When gaseous [InF3]2 (name: indium trifluoride dimer) is calculated with ωB97M-V//ωB97X-D3(BJ), the In 5s share of the extra electron's orbital in the rearranged anion is 52 %, the F 2p share of the extra electron's orbital in the rearranged anion is 23 %, the In 5p share of the extra electron's orbital in the rearranged anion is 18 %, the share of the extra electron's orbital in the rearranged anion that lies outside the free atoms' occupied shells is 5 % and the root-mean-square radius of the extra electron's orbital in the rearranged anion is 1.8 Å.
We ran ωB97M-V//ωB97X-D3(BJ) on gaseous In(EtCp)Me (name: (ethylcyclopentadienyl)(methyl)indium) and found that its In 5s share of the extra electron's orbital in the rearranged anion is 35 %, its C 2p share of the extra electron's orbital in the rearranged anion is 30 %, its In 5p share of the extra electron's orbital in the rearranged anion is 24 %, its C 2s share of the extra electron's orbital in the rearranged anion is 4 %, its share of the extra electron's orbital in the rearranged anion that lies outside the free atoms' occupied shells is 4 % and its root-mean-square radius of the extra electron's orbital in the rearranged anion is 2.2 Å.